{"formula": "clean TiN(100) surface", "case": "inhibitor layer of aniline (bound by aniline → C6H6N* + ½ H2), 1.78 nm² cell", "xc": "RPBE//r2SCAN+rVV10", "remark": "r2SCAN+rVV10 missed its lab check on layers' densities and losses; its electronic state is in doubt", "reaction energy per added molecule (from 3.4 to 3.9 per nm²) [eV]": 0.46, "reaction energy per added molecule (from 3.9 to 4.5 per nm²) [eV]": 0.05, "reaction energy per added molecule (from 4.5 to 5 per nm²) [eV]": 2.90}
{"formula": "α-Al₂O₃ (surface orientation (0001), no adsorbates)", "case": "ordered monolayer of the carboxylic acid C11H5F17O2 (R-COOH → RCOO* + H*, R = 1H,1H,2H,2H-perfluorodecyl, H* on a surface anion)", "xc": "BEEF-vdW on rev-vdW-DF2 geometries", "remark": "not checked against measurements; a small difference, which magnifies errors; at one density or more, a surface atom has sunk, which raises the work function, and another form may be as low", "reaction energy per added molecule (on going from 2.04 to 2.56 per nm², negative if favourable) [eV]": -2.2}
{"formula": "(101) face of α-cristobalite (SiO₂) bearing 4.9 single silanol groups per square nanometre", "case": "ordered monolayer of the silanetriol C12H12O3Si (O-H* + R-Si(OH)3 → O-Si(OH)2R* + H2O, R = biphenyl-4-yl)", "xc": "BEEF-vdW on rev-vdW-DF2 geometries", "remark": "not checked against measurements; the silanes aren't cross-linked; a small difference, which magnifies errors; at one density or more, includes a rearrangement of the surface", "reaction energy per added molecule (on going from 2.45 to 4.90 per nm², negative if favourable) [eV]": 0.1}
{"formula": "clean W(110)", "case": "inhibitor layer of trimethoxy(propyl)silane (bound by Si(nPr)(OMe)3 → SiC5H13O2* + CH2O* + ½ H2), 1.48 nm² cell", "xc": "r2SCAN+rVV10", "remark": "this method missed its lab check on layers' densities and losses", "reaction energy per added molecule (from 0 to 0.7 per nm²) [eV]": -2.94, "reaction energy per added molecule (from 0.7 to 1.3 per nm²) [eV]": -2.78, "reaction energy per added molecule (from 1.3 to 2 per nm²) [eV]": -1.34}
{"formula": "clean Cu(111)", "case": "inhibitor layer of aniline (bound by aniline → C6H6N* + ½ H2), 1.48 nm² cell", "xc": "rev-vdW-DF2//r2SCAN+rVV10", "remark": "r2SCAN+rVV10 missed its lab check on layers' densities and losses", "reaction energy per added molecule (from 4 to 4.7 per nm²) [eV]": 0.21}
{"formula": "clean Ru(0001)", "case": "inhibitor layer of ethanethiol (bound by EtSH → C2H5S* + ½ H2), 1.57 nm² cell", "xc": "rev-vdW-DF2//r2SCAN+rVV10", "remark": "r2SCAN+rVV10 missed its lab check on layers' densities and losses", "reaction energy per added molecule (from 0 to 0.6 per nm²) [eV]": -2.50, "reaction energy per added molecule (from 0.6 to 1.3 per nm²) [eV]": -2.38, "reaction energy per added molecule (from 1.3 to 1.9 per nm²) [eV]": -2.31, "reaction energy per added molecule (from 1.9 to 2.5 per nm²) [eV]": -2.23, "reaction energy per added molecule (from 2.5 to 3.8 per nm²) [eV]": -2.16, "reaction energy per added molecule (from 3.8 to 4.4 per nm²) [eV]": -2.10}
{"formula": "unmodified HfO₂(001) in the monoclinic phase", "case": "ordered monolayer of the thiol C11H24OS (R-SH → RS* + H*, R = 11-hydroxyundecyl, H* on a surface anion)", "xc": "rev-vdW-DF2", "remark": "not checked against measurements; a small difference, which magnifies errors; at one density or more, includes a rearrangement of the surface", "reaction energy per added molecule (on going from 2.53 to 3.79 per nm², negative if favourable) [eV]": -2.6}